Calculations on PbSi<sub>4</sub>CGe<sub>4</sub> (space group Imm2) (+1% biaxial strain in the (001) plane) with PET-MAD-S 1.6 (machine-learned potential) yield a strain energy per atom of 1.625 meV per atom and an average of the two in-plane principal stresses (tension taken as positive) of 1.252 GPa.